Relaxed structures from a DFT study of SiH4 adsorbed on Si-terminated Mo3Si(110) precovered with 17.7 F per nm²

They can include metastable forms and reference structures, such as a clean host or a free molecule. Learned potentials proposed many of the starting structures, and made any amorphous part.

A slab (F24H4Mo48Si25), relaxed in rev-vdW-DF2 with the first 32 atoms held:
101
Lattice="11.9807 0 0 -3.9936 11.2955 0 0 0 25" pbc="T T F"
Si 5.99 0 6
Si 9.984 1.412 6
Si 1.997 2.824 6
Si 5.99 4.236 6
Si -1.997 5.648 6
Si 1.997 7.06 6
Si 5.99 8.472 6
Si -1.997 9.884 6
Mo 0.499 0.706 6.865
Mo 3.494 0.706 6.865
Mo -0.499 3.53 6.865
Mo 8.486 3.53 6.865
Mo 4.493 6.354 6.865
Mo 7.488 6.354 6.865
Mo 0.499 9.178 6.865
Mo 3.494 9.178 6.865
Mo 7.987 0.706 7.729
Mo 5.99 2.118 7.729
Mo 3.994 3.53 7.729
Mo 1.997 4.942 7.729
Mo 0 6.354 7.729
Mo -1.997 7.766 7.729
Mo 7.987 9.178 7.729
Mo 5.99 10.589 7.729
Mo 1.498 2.118 8.594
Mo 10.483 2.118 8.594
Mo 6.489 4.942 8.594
Mo 9.485 4.942 8.594
Mo 2.496 7.766 8.594
Mo 5.491 7.766 8.594
Mo -1.498 10.589 8.594
Mo 1.498 10.589 8.594
Si 4.01 1.425 9.417
Si 7.98 2.805 9.418
Si 0.016 4.249 9.418
Si 3.986 5.629 9.418
Si 8.003 7.073 9.418
Si -0.007 8.452 9.419
Si 4.01 9.897 9.418
Si 7.979 11.276 9.418
Mo 9.431 0.657 10.392
Mo 6.518 0.773 10.392
Mo 5.437 3.481 10.392
Mo 2.524 3.598 10.392
Mo 1.442 6.305 10.393
Mo -1.47 6.422 10.393
Mo -2.551 9.128 10.393
Mo 6.518 9.246 10.393
Mo 2.002 0.749 11.077
Mo -0.04 2.098 11.084
Mo 9.989 3.576 11.079
Mo 7.946 4.922 11.084
Mo 5.996 6.4 11.079
Mo 3.953 7.746 11.082
Mo 2.003 9.223 11.081
Mo -0.04 10.569 11.082
Mo 4.377 1.937 11.977
Mo 7.622 2.285 11.979
Mo 0.383 4.762 11.98
Mo 3.627 5.11 11.978
Mo 8.37 7.586 11.98
Mo -0.366 7.934 11.981
Mo 4.377 10.41 11.98
Mo 7.621 10.757 11.98
Si 10.488 1.844 13.226
Si 1.744 2.22 13.214
Si 6.498 4.666 13.227
Si 9.74 5.04 13.22
Si 2.498 7.493 13.225
Si 5.747 7.861 13.222
Si -1.494 10.318 13.226
Si 1.753 10.688 13.222
F 5.371 0.989 13.687
F 8.856 1.663 13.683
F 1.378 3.816 13.69
F 4.864 4.486 13.675
F 9.366 6.636 13.688
F 0.867 7.311 13.686
F 5.371 9.457 13.687
F -3.125 10.136 13.685
F 10.781 0.268 13.831
F 3.333 2.463 13.818
F 6.791 3.09 13.829
F -0.657 5.287 13.827
F 2.795 5.918 13.829
F 7.33 8.11 13.828
F -1.199 8.742 13.831
F 3.337 10.936 13.828
F 1.169 1.51 14.524
F 10.949 2.632 14.537
F 9.156 4.333 14.529
F 6.954 5.453 14.54
F 5.163 7.154 14.53
F 2.963 8.281 14.534
F 1.17 9.983 14.532
F -1.03 11.107 14.535
H 5.3 2.932 16.286
H 3.267 4.262 16.291
H 3.192 1.923 16.956
Si 4.005 3.169 16.987
H 4.271 3.569 18.396

A slab (F24H4Mo48Si25), relaxed in rev-vdW-DF2 with the first 32 atoms held:
101
Lattice="11.9807 0 0 -3.9936 11.2955 0 0 0 25" pbc="T T F"
Si 5.99 0 6
Si 9.984 1.412 6
Si 1.997 2.824 6
Si 5.99 4.236 6
Si -1.997 5.648 6
Si 1.997 7.06 6
Si 5.99 8.472 6
Si -1.997 9.884 6
Mo 0.499 0.706 6.865
Mo 3.494 0.706 6.865
Mo -0.499 3.53 6.865
Mo 8.486 3.53 6.865
Mo 4.493 6.354 6.865
Mo 7.488 6.354 6.865
Mo 0.499 9.178 6.865
Mo 3.494 9.178 6.865
Mo 7.987 0.706 7.729
Mo 5.99 2.118 7.729
Mo 3.994 3.53 7.729
Mo 1.997 4.942 7.729
Mo 0 6.354 7.729
Mo -1.997 7.766 7.729
Mo 7.987 9.178 7.729
Mo 5.99 10.589 7.729
Mo 1.498 2.118 8.594
Mo 10.483 2.118 8.594
Mo 6.489 4.942 8.594
Mo 9.485 4.942 8.594
Mo 2.496 7.766 8.594
Mo 5.491 7.766 8.594
Mo -1.498 10.589 8.594
Mo 1.498 10.589 8.594
Si 4.002 1.431 9.418
Si 7.971 2.811 9.418
Si 0.008 4.255 9.419
Si 3.977 5.635 9.418
Si 7.995 7.079 9.418
Si -0.016 8.459 9.418
Si 4.001 9.902 9.418
Si 7.971 11.282 9.417
Mo 9.456 0.639 10.392
Mo 6.544 0.755 10.392
Mo 5.463 3.462 10.393
Mo 2.551 3.58 10.393
Mo 1.469 6.286 10.393
Mo -1.442 6.403 10.393
Mo -2.524 9.11 10.392
Mo 6.544 9.227 10.392
Mo 1.992 0.663 11.077
Mo 0.04 2.138 11.083
Mo 9.978 3.485 11.081
Mo 8.028 4.962 11.082
Mo 5.985 6.307 11.079
Mo 4.035 7.785 11.084
Mo 1.991 9.132 11.079
Mo 0.04 10.609 11.085
Mo 4.359 1.95 11.98
Mo 7.604 2.297 11.98
Mo 0.366 4.774 11.981
Mo 3.61 5.122 11.98
Mo 8.354 7.598 11.979
Mo -0.383 7.946 11.98
Mo 4.359 10.423 11.979
Mo 7.604 10.77 11.977
Si 10.228 2.018 13.222
Si 1.494 2.39 13.226
Si 6.234 4.845 13.221
Si 9.483 5.215 13.226
Si 2.242 7.667 13.219
Si 5.483 8.041 13.227
Si -1.743 10.486 13.213
Si 1.492 10.863 13.227
F 10.604 0.422 13.687
F 3.125 2.571 13.685
F 6.61 3.249 13.688
F -0.868 5.396 13.686
F 2.615 6.071 13.688
F 7.116 8.221 13.676
F -1.378 8.891 13.691
F 3.124 11.044 13.683
F 5.193 1.144 13.832
F 8.644 1.77 13.827
F 1.199 3.965 13.832
F 4.651 4.597 13.828
F 9.185 6.79 13.83
F 0.658 7.42 13.826
F 5.189 9.617 13.829
F -3.333 10.244 13.817
F 1.031 1.6 14.535
F 10.81 2.724 14.531
F 9.018 4.426 14.535
F 6.818 5.553 14.53
F 5.027 7.254 14.54
F 2.824 8.374 14.528
F 1.032 10.075 14.537
F -1.169 11.197 14.524
H 8.741 8.48 16.294
H 6.686 9.776 16.281
H -3.204 10.824 16.945
Si 7.984 9.564 16.983
H 7.725 9.168 18.395

A slab (F24H4Mo48Si25), relaxed in rev-vdW-DF2 with the first 32 atoms held:
101
Lattice="11.9807 0 0 -3.9936 11.2955 0 0 0 25" pbc="T T F"
Si 5.99 0 6
Si 9.984 1.412 6
Si 1.997 2.824 6
Si 5.99 4.236 6
Si -1.997 5.648 6
Si 1.997 7.06 6
Si 5.99 8.472 6
Si -1.997 9.884 6
Mo 0.499 0.706 6.865
Mo 3.494 0.706 6.865
Mo -0.499 3.53 6.865
Mo 8.486 3.53 6.865
Mo 4.493 6.354 6.865
Mo 7.488 6.354 6.865
Mo 0.499 9.178 6.865
Mo 3.494 9.178 6.865
Mo 7.987 0.706 7.729
Mo 5.99 2.118 7.729
Mo 3.994 3.53 7.729
Mo 1.997 4.942 7.729
Mo 0 6.354 7.729
Mo -1.997 7.766 7.729
Mo 7.987 9.178 7.729
Mo 5.99 10.589 7.729
Mo 1.498 2.118 8.594
Mo 10.483 2.118 8.594
Mo 6.489 4.942 8.594
Mo 9.485 4.942 8.594
Mo 2.496 7.766 8.594
Mo 5.491 7.766 8.594
Mo -1.498 10.589 8.594
Mo 1.498 10.589 8.594
Si 4.001 1.431 9.418
Si 7.971 2.811 9.418
Si 0.007 4.255 9.418
Si 3.978 5.635 9.418
Si 7.995 7.079 9.418
Si -0.016 8.458 9.418
Si 4.001 9.903 9.418
Si 7.971 11.282 9.418
Mo 9.457 0.638 10.393
Mo 6.544 0.755 10.392
Mo 5.463 3.462 10.392
Mo 2.55 3.579 10.392
Mo 1.469 6.286 10.392
Mo -1.443 6.403 10.393
Mo -2.524 9.109 10.393
Mo 6.544 9.227 10.393
Mo 1.991 0.66 11.079
Mo 0.041 2.138 11.082
Mo 9.978 3.484 11.081
Mo 8.027 4.962 11.083
Mo 5.985 6.31 11.079
Mo 4.034 7.786 11.082
Mo 1.991 9.132 11.081
Mo 0.041 10.61 11.082
Mo 4.361 1.95 11.978
Mo 7.604 2.298 11.98
Mo 0.366 4.774 11.98
Mo 3.61 5.123 11.977
Mo 8.353 7.597 11.98
Mo -0.384 7.946 11.98
Mo 4.36 10.422 11.98
Mo 7.604 10.77 11.98
Si 10.227 2.022 13.222
Si 1.493 2.393 13.224
Si 6.239 4.845 13.219
Si 9.483 5.215 13.225
Si 2.24 7.668 13.222
Si 5.49 8.038 13.225
Si -1.754 10.493 13.22
Si 1.496 10.863 13.226
F 10.601 0.425 13.687
F 3.126 2.571 13.681
F 6.609 3.248 13.685
F -0.867 5.395 13.685
F 2.615 6.072 13.687
F 7.12 8.219 13.686
F -1.38 8.897 13.687
F 3.127 11.044 13.685
F 5.194 1.144 13.829
F 8.643 1.774 13.828
F 1.201 3.968 13.83
F 4.652 4.6 13.817
F 9.189 6.791 13.83
F 0.656 7.421 13.828
F 5.195 9.614 13.831
F -3.338 10.246 13.828
F 1.032 1.604 14.535
F 10.811 2.727 14.531
F 9.018 4.427 14.534
F 6.816 5.55 14.531
F 5.024 7.25 14.534
F 2.823 8.375 14.531
F 1.031 10.077 14.537
F -1.169 11.2 14.528
H 5.252 2.999 16.297
H 3.076 4.083 16.329
H 3.266 1.718 16.871
Si 3.928 3.047 16.983
H 4.125 3.399 18.415

A slab (F24Mo48Si24), relaxed in rev-vdW-DF2 with the first 32 atoms held:
96
Lattice="11.9807 0 0 -3.9936 11.2955 0 0 0 25" pbc="T T F"
Si 5.99 0 6
Si 9.984 1.412 6
Si 1.997 2.824 6
Si 5.99 4.236 6
Si -1.997 5.648 6
Si 1.997 7.06 6
Si 5.99 8.472 6
Si -1.997 9.884 6
Mo 0.499 0.706 6.865
Mo 3.494 0.706 6.865
Mo -0.499 3.53 6.865
Mo 8.486 3.53 6.865
Mo 4.493 6.354 6.865
Mo 7.488 6.354 6.865
Mo 0.499 9.178 6.865
Mo 3.494 9.178 6.865
Mo 7.987 0.706 7.729
Mo 5.99 2.118 7.729
Mo 3.994 3.53 7.729
Mo 1.997 4.942 7.729
Mo 0 6.354 7.729
Mo -1.997 7.766 7.729
Mo 7.987 9.178 7.729
Mo 5.99 10.589 7.729
Mo 1.498 2.118 8.594
Mo 10.483 2.118 8.594
Mo 6.489 4.942 8.594
Mo 9.485 4.942 8.594
Mo 2.496 7.766 8.594
Mo 5.491 7.766 8.594
Mo -1.498 10.589 8.594
Mo 1.498 10.589 8.594
Si 4.01 1.425 9.418
Si 7.979 2.805 9.418
Si 0.016 4.249 9.418
Si 3.986 5.628 9.418
Si 8.003 7.073 9.418
Si -0.007 8.452 9.418
Si 4.01 9.897 9.418
Si 7.979 11.276 9.418
Mo 9.43 0.657 10.392
Mo 6.518 0.774 10.392
Mo 5.436 3.481 10.393
Mo 2.524 3.598 10.392
Mo 1.443 6.305 10.393
Mo -1.469 6.422 10.393
Mo -2.551 9.129 10.392
Mo 6.518 9.245 10.393
Mo 2.002 0.751 11.078
Mo -0.041 2.098 11.084
Mo 9.989 3.576 11.079
Mo 7.946 4.921 11.083
Mo 5.996 6.4 11.08
Mo 3.953 7.745 11.082
Mo 2.002 9.223 11.08
Mo -0.041 10.569 11.082
Mo 4.375 1.938 11.979
Mo 7.622 2.285 11.979
Mo 0.383 4.761 11.98
Mo 3.628 5.109 11.979
Mo 8.371 7.586 11.979
Mo -0.366 7.933 11.98
Mo 4.377 10.41 11.979
Mo 7.622 10.757 11.98
Si 10.489 1.842 13.225
Si 1.751 2.217 13.218
Si 6.494 4.665 13.225
Si 9.739 5.038 13.221
Si 2.499 7.49 13.225
Si 5.748 7.862 13.221
Si -1.494 10.312 13.224
Si 1.754 10.687 13.22
F 5.372 0.987 13.686
F 8.857 1.663 13.682
F 1.379 3.813 13.688
F 4.862 4.485 13.683
F 9.365 6.634 13.687
F 0.868 7.31 13.684
F 5.372 9.458 13.687
F -3.125 10.134 13.683
F 10.782 0.267 13.831
F 3.336 2.464 13.825
F 6.789 3.09 13.832
F -0.657 5.287 13.826
F 2.795 5.916 13.831
F 7.331 8.11 13.828
F -1.199 8.738 13.832
F 3.338 10.935 13.827
F 1.171 1.508 14.527
F 10.951 2.632 14.535
F 9.157 4.332 14.53
F 6.956 5.454 14.534
F 5.164 7.155 14.529
F 2.963 8.28 14.533
F 1.171 9.98 14.529
F -1.03 11.104 14.532
